Computed values

Within DFT (r2SCAN), Co substituting for Fe (Co<sub>Fe</sub>) (site 4 of 6) in MnFe<sub>6</sub>Pt<sub>3</sub>Ni<sub>4</sub> [P4mm, tetragonal] (8.33% Co substitution) is found to have a cell length a of 2.668 Å, a c-axis length of 24.68 Å, an average bond length at the dopant site (12 nearest neighbors) of 2.613 Å and a volume change per atom of -0.450 %.
Within DFT (r2SCAN), a Hf<sub>4</sub>GeC<sub>2</sub>P(11-20) slab [P-6m2, hexagonal] (film 6.6 angstroms in thickness) is found to have a γ<sub>surf</sub> of 2.36 J/m^2.